1. amorphous Ga2O3, O atom (bonded to 3 Ga; 3.81 Å from the defect) at interstitial H (charge -1; as a hydroxyl; nearest metals Ga at 2.4 Å, Ga at 2.5 Å, Ga at 2.7 Å, Ga at 2.7 Å and Ga at 2.8 Å): r²SCAN (remark: such values missed their lab check; a learned potential made the glass; metals trap two of the electrons) oxygen-17 quadrupolar coupling C_Q 4.85 MHz, electric field gradient asymmetry parameter 0.16
2. amorphous Ga-Zn oxide (Ga:Zn = 1:1), O atom (bonded to 1 Ga and 2 Zn; 3.40 Å from the defect) at interstitial H (charge +1; as a hydroxyl; nearest metals Ga at 2.4 Å, Zn at 2.6 Å, Zn at 2.9 Å, Ga at 3.2 Å and Zn at 3.2 Å): HSE06 on r2SCAN geometries (remark: such values missed their lab check; a learned potential made the glass; includes a lasting rearrangement of the glass) oxygen-17 quadrupolar coupling C_Q 4.65 MHz
3. amorphous In-Ga-Zn-O (In:Ga:Zn = 2:3:1), O atom (bonded to 1 In and 2 Ga at 1.83 to 2.12 Å), defect-free, melt-quenched sample 3: HSE06 on r2SCAN geometries (remark: such values missed their lab check; a learned potential made the glass) oxygen-17 quadrupolar coupling C_Q 6.01 MHz
4. amorphous In-Ga-Zn-O (In:Ga:Zn = 10:1:1), O atom (bonded to 4 In; 3.08 Å from the defect) at interstitial H (charge +1; as a hydroxyl; nearest metals In at 2.4 Å, In at 2.6 Å, In at 2.7 Å, In at 2.8 Å and In at 3.1 Å): r²SCAN (remark: such values missed their lab check; a learned potential made the glass; the sign means little, as η is near 1) oxygen-17 quadrupolar coupling C_Q -2.43 MHz, electric field gradient asymmetry parameter 0.90
5. amorphous In-Ga-Zn-O (In:Ga:Zn = 3:2:1), O atom (bonded to 2 In, 1 Ga and 1 Zn; to 2 In and 1 Ga without the defect; 3.22 Å from the defect) at an O vacancy holding one H (charge +1; as H on metal; the missing O was bonded to 1 In, 1 Ga and 2 Zn; nearest metals Ga at 1.9 Å, Zn at 2.3 Å, In at 2.5 Å, Zn at 2.6 Å and Ga at 3.2 Å): LAK on r2SCAN geometries (remark: such values missed their lab check; a learned potential made the glass; includes a lasting rearrangement of the glass) oxygen-17 quadrupolar coupling C_Q -1.73 MHz
6. amorphous In-Ga-Zn-O (In:Ga:Zn = 2:1:2), O atom (bonded to 2 In and 2 Zn; 2.93 Å from the defect) at interstitial H (charge -1; as a hydroxyl; nearest metals In at 2.6 Å, Zn at 2.6 Å, Zn at 2.6 Å, In at 2.7 Å and In at 2.8 Å): HSE06 on r2SCAN geometries (remark: such values missed their lab check; a learned potential made the glass; it may ionize in a larger cell; metals trap two of the electrons, and in HSE06 such forms are almost never as stable as charge +1) oxygen-17 quadrupolar coupling C_Q 2.16 MHz
7. amorphous InGaO_x (In/Ga = 1/2), O atom (bonded to 1 In and 2 Ga; 3.61 Å from the defect) (the lower in coupling of 2 such) at an O vacancy with one H 2.7 Å away (charge -1; as H on metal; the missing O was bonded to 1 In and 2 Ga; the metals nearest to the vacant site are Ga at 0.8 Å, In at 2.3 Å, Ga at 2.8 Å, Ga at 3.2 Å and Ga at 3.5 Å): LAK on r2SCAN geometries (remark: such values missed their lab check; a learned potential made the glass; metals trap two of the electrons, and in HSE06 such forms are almost never as stable as charge +1) oxygen-17 quadrupolar coupling C_Q -2.09 MHz
8. amorphous In-Ga-Zn-O (In:Ga:Zn = 4:1:1), O atom (bonded to 3 In at 2.08 to 2.13 Å), defect-free, melt-quenched sample 5: r²SCAN (remark: such values missed their lab check; a learned potential made the glass) oxygen-17 quadrupolar coupling C_Q 4.46 MHz, electric field gradient asymmetry parameter 0.60
9. amorphous In-Ga-Zn-O (In:Ga:Zn = 1:2:1), O atom (bonded to 1 In, 1 Ga and 1 Zn at 1.82 to 2.12 Å), defect-free, melt-quenched sample 7: HSE06 on r2SCAN geometries (remark: such values missed their lab check; a learned potential made the glass) oxygen-17 quadrupolar coupling C_Q 4.67 MHz
10. amorphous InZnO_x (In/Zn = 1/2), O atom (bonded to 4 Zn; 2.83 Å from the defect) at interstitial H (charge +1; as a hydroxyl; nearest metals Zn at 2.5 Å, In at 2.6 Å, Zn at 2.6 Å, Zn at 2.6 Å and In at 3.0 Å): r²SCAN (remark: such values missed their lab check; a learned potential made the glass; includes a lasting rearrangement of the glass) oxygen-17 quadrupolar coupling C_Q 1.79 MHz, electric field gradient asymmetry parameter 0.86
11. amorphous InZnO_x (In/Zn = 1/3), O atom (bonded to 1 In and 3 Zn; 3.20 Å from the defect) at an O vacancy holding one H (charge +1; as H on metal; the missing O was bonded to 4 Zn; nearest metals Zn at 1.9 Å, Zn at 2.0 Å, Zn at 2.1 Å, Zn at 2.7 Å and Zn at 3.4 Å): LAK on r2SCAN geometries (remark: such values missed their lab check; a learned potential made the glass) oxygen-17 quadrupolar coupling C_Q -1.78 MHz
12. amorphous In-Ga-Zn-O (In:Ga:Zn = 2:1:3), O atom (bonded to 2 In and 2 Zn; 4.00 Å from the defect) at an O vacancy with one H 2.6 Å away (charge -1; as H on metal; the missing O was bonded to 3 In and 1 Zn; the metals nearest to the vacant site are In at 1.8 Å, Zn at 2.3 Å, In at 2.3 Å, In at 2.6 Å and Zn at 2.8 Å): LAK on r2SCAN geometries (remark: such values missed their lab check; a learned potential made the glass; it may ionize in a larger cell; metals trap two of the electrons, and in HSE06 such forms are almost never as stable as charge +1) oxygen-17 quadrupolar coupling C_Q 3.21 MHz
13. amorphous GaZnO_x (Ga/Zn = 1/5), O atom (bonded to 4 Zn; 3.07 Å from the defect) at interstitial H (charge +1; as a hydroxyl; nearest metals Zn at 2.4 Å, Zn at 2.4 Å, Zn at 2.5 Å, Zn at 2.6 Å and Zn at 2.8 Å): HSE06 on r2SCAN geometries (remark: such values missed their lab check; a learned potential made the glass; includes a lasting rearrangement of the glass) oxygen-17 quadrupolar coupling C_Q 3.74 MHz
14. amorphous InGaO_x (In/Ga = 2/1), O atom (bonded to 2 In and 1 Ga; 3.76 Å from the defect) at interstitial H (charge -1; as H on metal; nearest metals In at 1.9 Å, In at 1.9 Å, Ga at 2.3 Å, In at 3.2 Å and Ga at 3.3 Å): HSE06 on r2SCAN geometries (remark: such values missed their lab check; a learned potential made the glass; usually not the lowest form at this charge) oxygen-17 quadrupolar coupling C_Q 4.38 MHz
15. amorphous GaZnO_x (Ga/Zn = 5/1), O atom (bonded to 3 Ga; 3.38 Å from the defect) at interstitial H (charge -1; as a hydroxyl; nearest metals Ga at 2.5 Å, Zn at 2.5 Å, Ga at 2.6 Å, Ga at 2.7 Å and Ga at 2.9 Å): r²SCAN (remark: such values missed their lab check; a learned potential made the glass; metals trap two of the electrons) oxygen-17 quadrupolar coupling C_Q 6.26 MHz, electric field gradient asymmetry parameter 0.21
16. amorphous InGaO_x (In/Ga = 1/5), O atom (bonded to 4 Ga; 3.28 Å from the defect) at interstitial H (charge -1; as H on metal; nearest metals Ga at 1.9 Å, In at 1.9 Å, Ga at 3.0 Å, Ga at 3.2 Å and Ga at 3.5 Å): LAK on r2SCAN geometries (remark: such values missed their lab check; a learned potential made the glass; usually not the lowest form at this charge; the sign means little, as η is near 1) oxygen-17 quadrupolar coupling C_Q 3.13 MHz
17. amorphous In-Ga-Zn oxide (In:Ga:Zn = 1:3:6), O atom (bonded to 1 Ga and 2 Zn; 2.75 Å from the defect) at an O vacancy with one H 2.5 Å away (charge -1; as H on metal; the missing O was bonded to 1 Ga and 2 Zn; the metals nearest to the vacant site are Zn at 1.3 Å, Ga at 1.7 Å, Ga at 2.8 Å, Zn at 2.9 Å and Zn at 3.4 Å): HSE06 on r2SCAN geometries (remark: such values missed their lab check; a learned potential made the glass; metals trap two of the electrons, and in HSE06 such forms are almost never as stable as charge +1) oxygen-17 quadrupolar coupling C_Q 5.50 MHz
18. amorphous GaZnO_x (Ga/Zn = 1/2), O atom (bonded to 4 Zn; 3.53 Å from the defect) at interstitial H (charge -1; as H on metal; nearest metals Zn at 1.7 Å, Zn at 1.8 Å, Zn at 1.9 Å, Zn at 2.6 Å and Zn at 3.3 Å): LAK on r2SCAN geometries (remark: such values missed their lab check; a learned potential made the glass; usually not the lowest form at this charge) oxygen-17 quadrupolar coupling C_Q -2.57 MHz
19. amorphous In-Ga-Zn-O (In:Ga:Zn = 1:1:4), O atom (bonded to 2 In and 2 Zn; 3.18 Å from the defect) at an O vacancy with one H 3.8 Å away (charge -1; as H on metal; the missing O was bonded to 1 In, 1 Ga and 2 Zn; the metals nearest to the vacant site are Zn at 1.6 Å, In at 1.6 Å, Zn at 2.1 Å, Zn at 2.4 Å and Ga at 2.9 Å): LAK on r2SCAN geometries (remark: such values missed their lab check; a learned potential made the glass; it may ionize in a larger cell; metals trap two of the electrons, and in HSE06 such forms are almost never as stable as charge +1) oxygen-17 quadrupolar coupling C_Q 4.45 MHz
20. amorphous InZnO_x (In/Zn = 2/1), O atom (bonded to 2 In and 2 Zn at 2.03 to 2.21 Å), defect-free, melt-quenched sample 4: HSE06 on r2SCAN geometries (remark: such values missed their lab check; a learned potential made the glass) oxygen-17 quadrupolar coupling C_Q 3.59 MHz
21. amorphous InZnO_x (In/Zn = 1/5), O atom (bonded to 4 Zn; to 1 In and 3 Zn without the defect; 2.85 Å from the defect) at interstitial H (charge -1; as a hydroxyl; nearest metals Zn at 2.4 Å, Zn at 2.4 Å, Zn at 2.7 Å, Zn at 2.7 Å and Zn at 3.0 Å): HSE06 on r2SCAN geometries (remark: such values missed their lab check; a learned potential made the glass; it may ionize in a larger cell; metals trap two of the electrons, and in HSE06 such forms are almost never as stable as charge +1; includes a lasting rearrangement of the glass) oxygen-17 quadrupolar coupling C_Q 1.40 MHz
22. amorphous In-Ga-Zn-O (In:Ga:Zn = 1:4:1), O atom (bonded to 2 In, 1 Ga and 1 Zn; to 2 In and 1 Ga without the defect; 2.66 Å from the defect) at interstitial H (charge -1; as H on metal; nearest metals In at 1.8 Å, In at 3.0 Å, Ga at 3.1 Å, Ga at 3.2 Å and Ga at 3.2 Å): r²SCAN (remark: such values missed their lab check; a learned potential made the glass; usually not the lowest form at this charge; includes a lasting rearrangement of the glass) oxygen-17 quadrupolar coupling C_Q -2.40 MHz, electric field gradient asymmetry parameter 0.88
23. amorphous InGaO_x (In/Ga = 3/1), O atom (bonded to 3 In and 1 Ga; 3.00 Å from the defect) at an O vacancy holding two H (charge +2; as one H on metal and a hydroxyl; the missing O was bonded to 2 In and 2 Ga; nearest metals Ga at 1.8 Å, In at 2.4 Å, Ga at 2.4 Å, In at 2.4 Å and Ga at 3.4 Å): r²SCAN (remark: such values missed their lab check; a learned potential made the glass) oxygen-17 quadrupolar coupling C_Q -3.40 MHz, electric field gradient asymmetry parameter 0.69
24. amorphous In2O3, O atom (bonded to 3 In at 2.07 to 2.22 Å), defect-free, quenched sample 7: HSE06 on r2SCAN geometries (remark: such values missed their lab check; a learned potential made the glass) oxygen-17 quadrupolar coupling C_Q 5.79 MHz